Computed values

Experimentally, KGaSnSe4 (γ, cubic, Pa-3) has a band gap of 2.1 eV. When KGaSnSe4 (I222) is calculated with SCAN, the calculated minimum direct band gap is 2.03 eV.